In2PAs in R3m, neutral As-on-In antisite (next to 1 As and 3 P), 28-atom cell by hybrid DFT (HSE06) -> computed widest gap near the Fermi level 0.995 eV, computed gap between filled and empty levels 0.995 eV
monoclinic LaLuTa<sub>2</sub>O<sub>8</sub> in C2 by HSE06@PBE -> computed widest gap near the Fermi level 5.855 eV, computed gap between filled and empty levels 5.855 eV